DFT results

Q: What does r2SCAN meta-GGA give for a sheet of CdBr2 (+1% uniaxial strain in its plane, at right angles to a shortest lattice vector)?
A: The nearest-neighbor distance averaged over all atoms is 2.794 angstrom, the geometric thickness (center to center of the outermost atoms) is 3.123 angstrom, the smallest first-neighbour distance of cadmium is 2.794 angstrom, the distance from Cd to its farthest first-shell neighbor is 2.811 angstrom and the in-plane lateral strain is -0.325 %.

Task: estimate the r2SCAN meta-GGA result for In3Ga2AlP6 (Pm) (+2.25% shear strain between [010] and [100]).
Answer: nearest-neighbor distance averaged over all atoms 2.405 angstrom, smallest first-neighbour distance of aluminum 2.350 angstrom and distance from Al to its farthest first-shell neighbor 2.414 angstrom

Task: estimate the r2SCAN meta-GGA result for Nb₄C₅ (No. 87) (in the unit cell of Nb₄N₅).
Answer: nearest-neighbor distance averaged over all atoms 2.121 angstrom and mean first-shell distance at the C site 2.161 angstrom

Task: estimate the r2SCAN meta-GGA result for La₂Cu₂PbSn (No. 187) (under biaxial strain of +1.6% in the (0001) plane, other dimensions fixed).
Answer: nearest-neighbor distance averaged over all atoms 2.934 angstrom, smallest first-neighbour distance of lead 2.700 angstrom and distance from Pb to its farthest first-shell neighbor 2.700 angstrom

Task: estimate the r2SCAN meta-GGA result for an ultrathin sheet of Bi₂O₂ClBr (biaxial in-plane strain ε = +2%).
Answer: nearest-neighbor distance averaged over all atoms 2.613 angstrom, geometric thickness (center to center of the outermost atoms) 5.388 angstrom, smallest first-neighbour distance of bismuth 2.337 angstrom and distance from Bi to its farthest first-shell neighbor 2.337 angstrom

Q: What does r2SCAN meta-GGA give for BaIr2Ga5 (Immm) (on the lattice of BaNi2Ga5)?
A: The nearest-neighbor distance averaged over all atoms is 2.524 angstrom and the ⟨dNN⟩ (Ir site, 7-fold coordination) is 2.506 angstrom.

Task: estimate the r2SCAN meta-GGA result for InAlWO₆ (No. 163) (under biaxial strain of +2.4% in the (11-20) plane, other dimensions fixed).
Answer: nearest-neighbor distance averaged over all atoms 1.952 angstrom, smallest first-neighbour distance of oxygen 1.907 angstrom and distance from O to its farthest first-shell neighbor 1.941 angstrom

Task: estimate the DFT (PBEsol) result for BaSrAl4Ge4 (Cmmm) (+4.5% shear strain between [100] and [001]).
Answer: nearest-neighbor distance averaged over all atoms 2.743 angstrom, smallest first-neighbour distance of germanium 2.585 angstrom and distance from Ge to its farthest first-shell neighbor 2.624 angstrom